First-principles data

* SiGe2 (Imm2): MACE-MPA-0 (machine-learned potential) softest optical mode frequency at q = 0 (negative if unstable) 96.11 cm⁻¹
* Ba2N2Br (C2/c), -1.6% uniaxial strain along [100]: r²SCAN softest optical mode frequency at q = 0 (negative if unstable) 59.89 cm⁻¹